{"formula": "cesium magnesium hydride Cs2MgH4", "sg": "Pnma, no. 62", "xc": "r2SCAN", "computed energy gap [eV]": 4.3}
{"formula": "iron technetium oxide FeTc2O8", "sg": "C2/m, no. 12", "xc": "r2SCAN+rVV10", "volume per atom [Å³/atom]": 14}